K3MgH5 (#123), neutral hydrogen vacancy defect (Vac_H); r2SCAN meta-GGA; energy of a vacancy of the most electronegative element: 1.10 eV; change of the net moment by a vacancy: 1 μB